Relaxed structures from a DFT study of Ge on Si's site at the Si core of the Lomer edge dislocation in SiC (F-43m)

They can include metastable forms and reference structures, such as a clean host or a free molecule. Learned potentials proposed many of the starting structures, and made any amorphous part.

The defect in the dipole's cell (C280GeSi279), relaxed in r2SCAN:
560
Lattice="15.3561 -15.482 -1.5404 15.3562 15.482 1.5401 0 0 12.3218" pbc="T T T"
Si 15.313 -13.821 0
C 13.916 -12.653 0
C 16.967 -12.724 0
Si 15.747 -9.397 0
Si 18.827 -9.441 0
Si 12.738 -9.321 0
Si 9.729 -9.208 0
C 20.432 -8.352 0
C 14.276 -8.265 0
C 17.313 -8.304 0
C 8.187 -8.195 0
C 11.271 -8.209 0
Si 6.641 -5.177 0.013
Si 9.734 -5.177 0.013
Si 12.734 -5.072 0
Si 15.732 -4.989 0
Si 18.821 -4.948 0
Si 21.966 -4.879 0
Si 25.121 -4.879 0
C 5.18 -4.058 0
C 11.194 -4.059 0
C 14.164 -3.907 0
C 17.215 -3.86 0
C 20.339 -3.791 0
C 26.748 -3.791 0
C 23.544 -3.693 0
Si 7.035 -1.025 0.005
Si 9.34 -1.026 0.005
Si 4.174 -0.676 0
Si 12.201 -0.676 0
Si 1.123 -0.583 0
Si 15.251 -0.583 0
Si 18.355 -0.516 0
Si 28.732 -0.516 0
Si 21.55 -0.365 0
Si 25.537 -0.365 0
C 8.187 -4.224 0.062
C 15.067 -14.907 1.54
Si 14.074 -11.565 1.54
Si 17.123 -11.631 1.541
C 18.759 -10.559 1.541
C 15.664 -10.489 1.54
C 12.678 -10.376 1.54
Si 8.187 -7.188 1.544
Si 11.277 -7.194 1.545
Si 14.287 -7.196 1.541
Si 17.325 -7.192 1.54
Si 20.435 -7.203 1.54
Si 23.543 -7.207 1.54
C 9.74 -6.189 1.55
C 12.778 -6.119 1.541
C 15.788 -6.082 1.541
C 18.867 -6.074 1.54
C 21.988 -6.035 1.54
Si 5.252 -3.015 1.541
Si 11.123 -3.015 1.541
Si 14.04 -2.822 1.54
Si 17.096 -2.759 1.54
Si 20.256 -2.667 1.54
Si 26.831 -2.667 1.54
Si 23.544 -2.537 1.54
C 6.773 -2.046 1.54
C 9.602 -2.046 1.54
C 3.93 -1.758 1.54
C 12.445 -1.758 1.54
C 15.464 -1.671 1.54
C 18.559 -1.612 1.54
C 28.528 -1.612 1.54
C 21.771 -1.481 1.54
C 25.316 -1.481 1.54
Si 6.231 1.441 1.542
Si 10.143 1.441 1.542
Si 3.046 1.599 1.541
Si 13.328 1.599 1.541
Si 16.418 1.661 1.54
Si 19.439 1.757 1.54
Si 27.649 1.757 1.54
Si 22.255 2.084 1.54
Si 24.832 2.084 1.54
C 8.187 2.413 1.541
C 4.777 2.66 1.542
C 11.598 2.66 1.542
C 14.763 2.758 1.541
C 17.815 2.829 1.54
C 20.701 3.047 1.54
C 26.386 3.047 1.54
C 23.544 3.321 1.54
Si 6.622 5.947 1.541
Si 9.753 5.947 1.54
Si 12.904 6.04 1.541
Si 15.984 6.085 1.541
Si 18.993 6.161 1.54
Si 22.002 6.274 1.54
C 8.187 7.112 1.54
C 11.299 7.13 1.54
C 14.418 7.178 1.54
C 17.454 7.217 1.54
C 20.46 7.273 1.541
Si 18.997 10.41 1.541
Si 12.91 10.534 1.54
Si 15.999 10.493 1.541
C 14.516 11.622 1.54
C 17.566 11.575 1.541
C 6.634 -6.189 1.55
Si 8.187 -3.175 1.557
Si 15.314 -13.821 3.08
C 13.916 -12.654 3.08
C 16.968 -12.725 3.081
Si 15.748 -9.397 3.081
Si 18.827 -9.441 3.081
Si 12.74 -9.323 3.082
Si 9.73 -9.211 3.082
C 20.432 -8.352 3.081
C 14.277 -8.265 3.081
C 17.313 -8.303 3.081
C 8.187 -8.2 3.082
C 11.273 -8.214 3.083
Si 6.648 -5.165 3.083
Si 9.727 -5.165 3.083
Si 12.734 -5.072 3.081
Si 15.731 -4.989 3.081
Si 18.82 -4.948 3.081
Si 21.966 -4.879 3.081
Si 25.121 -4.879 3.081
C 8.187 -4.18 3.089
C 5.179 -4.058 3.081
C 11.196 -4.059 3.081
C 14.163 -3.906 3.081
C 17.214 -3.86 3.081
C 20.339 -3.791 3.081
C 26.748 -3.791 3.081
C 23.544 -3.693 3.081
Si 7.038 -1.036 3.081
Si 9.338 -1.036 3.081
Si 4.177 -0.676 3.081
Si 12.198 -0.676 3.081
Si 1.125 -0.583 3.081
Si 15.25 -0.583 3.081
Si 18.355 -0.516 3.08
Si 28.733 -0.516 3.08
Si 21.55 -0.365 3.08
Si 25.537 -0.365 3.08
C 5.896 0.38 3.081
C 10.479 0.379 3.081
C 2.798 0.515 3.081
C 13.576 0.515 3.081
C 16.664 0.575 3.08
C 19.761 0.672 3.08
C 27.326 0.672 3.08
C 22.725 1.067 3.08
C 24.362 1.067 3.08
Si 8.187 3.58 3.081
Si 4.906 3.764 3.082
Si 11.469 3.764 3.082
Si 14.608 3.851 3.081
Si 17.657 3.916 3.08
Si 20.608 4.098 3.08
Si 26.479 4.098 3.08
Si 23.544 4.286 3.08
C 6.596 4.785 3.081
C 9.779 4.785 3.081
C 12.972 4.923 3.081
C 16.067 4.992 3.081
C 19.053 5.106 3.08
C 22.013 5.268 3.08
C 25.074 5.268 3.08
Si 11.296 8.279 3.081
Si 14.406 8.289 3.081
Si 17.443 8.286 3.081
Si 20.454 8.288 3.085
C 9.743 9.447 3.081
C 12.864 9.407 3.081
C 15.943 9.4 3.081
C 18.953 9.363 3.081
Si 14.635 12.723 3.081
Si 17.691 12.66 3.081
C 16.267 13.811 3.08
C 15.067 -14.907 4.621
Si 14.075 -11.567 4.621
Si 17.123 -11.631 4.621
C 18.759 -10.559 4.62
C 15.664 -10.49 4.621
C 12.679 -10.378 4.621
Si 8.187 -7.187 4.621
Si 11.274 -7.191 4.621
Si 14.287 -7.196 4.621
Si 17.325 -7.192 4.621
Si 20.435 -7.203 4.621
Si 23.543 -7.207 4.621
C 6.639 -6.181 4.621
C 9.735 -6.181 4.621
C 12.777 -6.119 4.621
C 15.787 -6.082 4.621
C 18.867 -6.074 4.621
C 21.988 -6.035 4.621
Si 8.187 -3.174 4.621
Si 5.251 -3.015 4.621
Si 11.124 -3.016 4.621
Si 14.04 -2.821 4.621
Si 17.096 -2.759 4.621
Si 20.256 -2.666 4.621
Si 26.832 -2.667 4.621
Si 23.544 -2.537 4.621
C 6.772 -2.046 4.621
C 9.603 -2.047 4.621
C 3.93 -1.758 4.621
C 12.445 -1.758 4.621
C 15.464 -1.671 4.621
C 18.559 -1.612 4.621
C 28.528 -1.612 4.621
C 21.771 -1.481 4.621
C 25.316 -1.481 4.621
Si 6.233 1.438 4.621
Si 10.141 1.437 4.621
Si 3.047 1.598 4.621
Si 13.328 1.598 4.621
Si 16.417 1.661 4.621
Si 19.438 1.757 4.621
Si 27.649 1.757 4.62
Si 22.255 2.084 4.621
Si 24.833 2.084 4.621
C 8.187 2.411 4.621
C 4.779 2.657 4.621
C 11.596 2.657 4.621
C 14.762 2.757 4.621
C 17.815 2.828 4.621
C 20.701 3.046 4.62
C 26.387 3.046 4.62
C 23.544 3.32 4.62
Si 6.622 5.947 4.621
Si 9.753 5.947 4.621
Si 12.904 6.041 4.621
Si 15.983 6.085 4.621
Si 18.991 6.158 4.622
Si 22.001 6.271 4.622
C 8.187 7.112 4.621
C 11.299 7.13 4.621
C 14.418 7.178 4.621
C 17.454 7.217 4.621
C 20.457 7.268 4.623
Si 18.997 10.41 4.621
Si 12.911 10.534 4.621
Si 16 10.493 4.621
C 14.517 11.622 4.621
C 17.567 11.576 4.621
Si 15.314 -13.821 6.161
C 13.916 -12.654 6.161
C 16.968 -12.724 6.161
Si 15.748 -9.397 6.161
Si 18.827 -9.441 6.161
Si 12.74 -9.323 6.16
Si 9.73 -9.211 6.16
C 20.432 -8.352 6.161
C 14.277 -8.265 6.161
C 17.313 -8.304 6.161
C 8.187 -8.2 6.159
C 11.273 -8.214 6.159
Si 6.648 -5.165 6.159
Si 9.727 -5.165 6.159
Si 12.734 -5.072 6.161
Si 15.731 -4.989 6.161
Si 18.82 -4.948 6.161
Si 21.966 -4.879 6.161
Si 25.121 -4.879 6.161
C 8.187 -4.18 6.153
C 5.179 -4.058 6.161
C 11.196 -4.059 6.161
C 14.163 -3.906 6.161
C 17.214 -3.86 6.161
C 20.339 -3.791 6.161
C 26.748 -3.791 6.161
C 23.544 -3.693 6.161
Si 7.038 -1.036 6.161
Si 9.338 -1.036 6.161
Si 4.177 -0.676 6.161
Si 12.198 -0.676 6.161
Si 1.125 -0.583 6.161
Si 15.25 -0.583 6.161
Si 18.355 -0.516 6.161
Si 28.733 -0.516 6.161
Si 21.55 -0.365 6.161
Si 25.537 -0.365 6.161
C 5.896 0.38 6.161
C 10.479 0.379 6.161
C 2.798 0.515 6.161
C 13.576 0.515 6.161
C 16.664 0.575 6.161
C 19.761 0.672 6.161
C 27.327 0.672 6.161
C 22.725 1.067 6.161
C 24.362 1.067 6.161
Si 8.187 3.58 6.161
Si 4.906 3.764 6.16
Si 11.469 3.764 6.16
Si 14.608 3.851 6.161
Si 17.656 3.915 6.161
Si 20.608 4.097 6.161
Si 26.479 4.097 6.161
Si 23.544 4.285 6.161
C 6.596 4.785 6.161
C 9.779 4.785 6.161
C 12.972 4.923 6.161
C 16.067 4.992 6.161
C 19.052 5.103 6.161
C 22.012 5.265 6.161
C 25.075 5.266 6.161
Si 11.296 8.279 6.161
Si 14.406 8.29 6.161
Si 17.444 8.286 6.161
Si 20.457 8.291 6.161
C 9.743 9.447 6.161
C 12.864 9.407 6.161
C 15.944 9.4 6.161
C 18.954 9.363 6.161
Si 14.635 12.723 6.161
Si 17.691 12.66 6.161
C 16.267 13.812 6.161
C 15.066 -14.907 7.701
Si 14.074 -11.565 7.701
Si 17.123 -11.631 7.701
C 18.759 -10.559 7.701
C 15.664 -10.489 7.701
C 12.678 -10.376 7.702
Si 8.187 -7.188 7.698
Si 11.277 -7.194 7.697
Si 14.288 -7.196 7.701
Si 17.325 -7.192 7.701
Si 20.435 -7.203 7.701
Si 23.543 -7.207 7.701
C 6.634 -6.189 7.692
C 9.74 -6.189 7.692
C 12.778 -6.119 7.701
C 15.788 -6.082 7.701
C 18.867 -6.075 7.701
C 21.988 -6.035 7.701
Si 8.187 -3.174 7.684
Si 5.252 -3.015 7.701
Si 11.123 -3.015 7.701
Si 14.04 -2.822 7.701
Si 17.096 -2.759 7.701
Si 20.256 -2.667 7.701
Si 26.831 -2.667 7.701
Si 23.544 -2.537 7.701
C 6.773 -2.046 7.702
C 9.602 -2.046 7.702
C 3.93 -1.758 7.702
C 12.445 -1.758 7.701
C 15.464 -1.671 7.701
C 18.559 -1.612 7.701
C 28.528 -1.612 7.701
C 21.771 -1.481 7.701
C 25.316 -1.481 7.701
Si 6.231 1.441 7.699
Si 10.143 1.441 7.699
Si 3.046 1.599 7.701
Si 13.328 1.599 7.701
Si 16.417 1.661 7.701
Si 19.438 1.757 7.701
Si 27.649 1.757 7.701
Si 22.255 2.084 7.701
Si 24.832 2.084 7.701
C 8.187 2.413 7.7
C 4.777 2.66 7.7
C 11.597 2.659 7.7
C 14.763 2.758 7.701
C 17.815 2.828 7.702
C 20.701 3.046 7.702
C 26.386 3.046 7.702
C 23.544 3.321 7.702
Si 6.622 5.947 7.701
Si 9.753 5.947 7.701
Si 12.903 6.04 7.701
Si 15.983 6.085 7.701
Si 18.991 6.158 7.7
Si 22.001 6.271 7.7
C 8.187 7.112 7.701
C 11.299 7.13 7.701
C 14.417 7.178 7.701
C 17.454 7.217 7.701
C 20.457 7.268 7.699
Si 18.997 10.41 7.701
Si 12.911 10.534 7.701
Si 16 10.493 7.701
C 14.517 11.622 7.701
C 17.567 11.576 7.701
Si 15.313 -13.821 9.242
C 13.916 -12.653 9.242
C 16.967 -12.724 9.242
Si 15.747 -9.397 9.241
Si 18.827 -9.441 9.241
Si 12.738 -9.321 9.242
Si 9.729 -9.208 9.241
C 20.432 -8.352 9.241
C 14.276 -8.265 9.241
C 17.313 -8.304 9.241
C 8.187 -8.195 9.241
C 11.271 -8.209 9.241
Si 6.641 -5.177 9.229
Si 9.734 -5.177 9.229
Si 12.734 -5.072 9.241
Si 15.732 -4.989 9.241
Si 18.821 -4.948 9.241
Si 21.966 -4.879 9.241
Si 25.121 -4.879 9.241
C 8.187 -4.224 9.18
C 5.18 -4.058 9.242
C 11.194 -4.059 9.242
C 14.164 -3.907 9.241
C 17.215 -3.86 9.241
C 20.339 -3.791 9.241
C 26.748 -3.791 9.241
C 23.544 -3.693 9.241
Si 7.035 -1.025 9.237
Si 9.34 -1.026 9.237
Si 4.174 -0.676 9.242
Si 12.201 -0.676 9.242
Si 1.123 -0.583 9.242
Si 15.251 -0.583 9.242
Si 18.355 -0.516 9.242
Si 28.732 -0.516 9.242
Si 21.55 -0.365 9.242
Si 25.537 -0.365 9.242
C 5.893 0.387 9.237
C 10.482 0.387 9.238
C 2.796 0.516 9.241
C 13.578 0.516 9.241
C 16.665 0.575 9.242
C 19.761 0.672 9.242
C 27.326 0.672 9.242
C 22.725 1.067 9.242
C 24.362 1.067 9.242
Si 8.187 3.579 9.241
Si 4.906 3.764 9.241
Si 11.469 3.763 9.241
Si 14.608 3.851 9.242
Si 17.657 3.916 9.242
Si 20.609 4.098 9.242
Si 26.479 4.098 9.242
Si 23.544 4.286 9.242
C 6.596 4.785 9.241
C 9.779 4.785 9.242
C 12.972 4.923 9.241
C 16.067 4.992 9.242
C 19.053 5.106 9.242
C 22.013 5.268 9.242
C 25.074 5.268 9.242
Si 11.296 8.279 9.242
Si 14.406 8.289 9.242
Si 17.443 8.285 9.241
Si 20.454 8.288 9.237
C 9.743 9.447 9.242
C 12.864 9.407 9.242
C 15.943 9.4 9.241
C 18.953 9.363 9.241
Si 14.635 12.723 9.242
Si 17.69 12.66 9.242
C 16.267 13.811 9.242
C 15.066 -14.906 10.782
Si 14.074 -11.565 10.782
Si 17.122 -11.631 10.782
C 18.759 -10.559 10.782
C 15.664 -10.489 10.782
C 12.678 -10.376 10.782
Si 8.187 -7.183 10.782
Si 11.273 -7.188 10.782
Si 14.287 -7.196 10.782
Si 17.325 -7.192 10.782
Si 20.435 -7.203 10.782
Si 23.543 -7.207 10.782
C 6.64 -6.176 10.782
C 9.734 -6.176 10.782
C 12.778 -6.118 10.782
C 15.787 -6.082 10.782
C 18.867 -6.075 10.782
C 21.988 -6.035 10.782
Ge 8.187 -3.2 10.782
Si 5.24 -3.012 10.782
Si 11.135 -3.012 10.782
Si 14.046 -2.821 10.782
Si 17.098 -2.759 10.782
Si 20.257 -2.667 10.782
Si 26.831 -2.667 10.782
Si 23.544 -2.537 10.782
C 6.731 -2.004 10.782
C 9.644 -2.005 10.782
C 3.917 -1.757 10.782
C 12.457 -1.757 10.782
C 15.469 -1.671 10.782
C 18.561 -1.612 10.782
C 28.526 -1.612 10.782
C 21.772 -1.481 10.782
C 25.316 -1.481 10.782
Si 6.231 1.44 10.782
Si 10.143 1.44 10.782
Si 3.046 1.599 10.782
Si 13.329 1.599 10.782
Si 16.418 1.661 10.782
Si 19.439 1.757 10.782
Si 27.649 1.757 10.782
Si 22.255 2.084 10.782
Si 24.832 2.084 10.782
C 8.187 2.412 10.782
C 4.777 2.659 10.782
C 11.597 2.659 10.782
C 14.763 2.758 10.782
C 17.815 2.829 10.782
C 20.701 3.047 10.782
C 26.386 3.047 10.782
C 23.544 3.321 10.782
Si 6.622 5.946 10.782
Si 9.753 5.946 10.782
Si 12.904 6.04 10.782
Si 15.984 6.085 10.782
Si 18.993 6.161 10.782
Si 22.002 6.274 10.782
C 8.187 7.111 10.782
C 11.299 7.13 10.782
C 14.418 7.178 10.782
C 17.454 7.217 10.782
C 20.46 7.273 10.782
Si 18.997 10.41 10.782
Si 12.91 10.533 10.782
Si 15.999 10.493 10.782
C 14.516 11.622 10.782
C 17.566 11.575 10.782
C 5.893 0.387 12.326
C 10.482 0.387 12.326
C 2.796 0.516 12.323
C 13.578 0.516 12.322
C 16.665 0.576 12.322
C 19.761 0.672 12.322
C 27.326 0.672 12.322
C 22.725 1.067 12.322
C 24.362 1.067 12.322
Si 8.187 3.579 12.322
Si 4.906 3.764 12.322
Si 11.469 3.763 12.322
Si 14.608 3.851 12.322
Si 17.657 3.917 12.322
Si 20.609 4.099 12.322
Si 26.478 4.099 12.322
Si 23.544 4.287 12.322
C 6.596 4.785 12.322
C 9.779 4.785 12.322
C 12.972 4.923 12.322
C 16.067 4.992 12.322
C 19.053 5.106 12.322
C 22.013 5.268 12.322
C 25.074 5.269 12.322
Si 11.296 8.279 12.322
Si 14.406 8.289 12.322
Si 17.444 8.286 12.322
Si 20.458 8.294 12.322
C 9.743 9.447 12.322
C 12.864 9.407 12.322
C 15.943 9.4 12.322
C 18.953 9.364 12.322
Si 14.633 12.723 12.322
Si 17.685 12.661 12.322
C 16.262 13.811 12.322
